Calculated properties

LDA+SOC run on bcc In, (001) face, 5.6 Å film (remark: doubtful: the k-mesh, or the interpolation on it, may be too coarse) finished: electronic density of states near the Fermi level (within about 0.2 eV) = 0.588 states/eV per atom
WC run on orthorhombic RuTiO₄ (Cmmm, No. 65), (100) face, 6.4 Å film finished: electronic density of states near the Fermi level (within about 0.2 eV) = 0.685 states/eV per atom
PBE run on tetragonal Ni₂YSi₂ (I4/mmm, No. 139), (100) face, 6.0 Å film finished: electronic density of states near the Fermi level (within about 0.2 eV) = 0.680 states/eV per atom
PBEsol run on B2 AlCo (Pm-3m, No. 221), (110) face, 10.0 Å film finished: electronic density of states near the Fermi level (within about 0.2 eV) = 0.592 states/eV per atom
PBEsol run on tetragonal RuCePO (P4/nmm, No. 129), (100) face, 6.0 Å film (remark: doubtful) finished: electronic density of states near the Fermi level (within about 0.2 eV) = 1.356 states/eV per atom
PBEsol run on hexagonal BeAuSb (P6₃mc, No. 186) finished: electronic density of states near the Fermi level (within about 0.2 eV) = 0.129 states/eV per atom
PBE run on VSc₂N₃, thin (10-10)-oriented layer, about 8 Å thick ({211} on the underlying cubic axes), with In for the outermost Sc finished: electronic density of states near the Fermi level (within about 0.2 eV) = 0.318 states/eV per atom, spin polarization near the Fermi level = 16.01 %, maximum spin magnetic moment on a single atom = 0.846 μB
r2SCAN run on monoclinic Hf₆C₅ (C2/m, No. 12), (110) face, 14.0 Å film finished: electronic density of states near the Fermi level (within about 0.2 eV) = 0.336 states/eV per atom